Calculations on Sr4RhZn3 (Pmm2) with r2SCAN meta-GGA yield a ħΩ_p of 3.2 eV, an rms Fermi velocity of 0.45 ×10⁶ m/s, an electron–phonon coupling-weighted log-average phonon energy ħω_log of 8.7 meV, an α²F(ω)/ω-weighted RMS phonon energy of 11 meV, a product λ⟨ω²⟩ of electron-phonon coupling strength and mean-square phonon energy of 42 meV² and a phonon energy at 50% of the integrated e-ph coupling strength λ of 9.5 meV.